DFT results

DFT-r2SCAN predicts that the bcc Mo Σ13 (510)[001] symmetric tilt grain boundary containing Ag (substitutional at a Mo site 1.6 Å from the GB plane, one solute per 0.76 nm²) (remark: this method missed its lab check) has an energy change on moving the solute from a substitutional site in bulk Mo to the segregation site of -0.37 eV.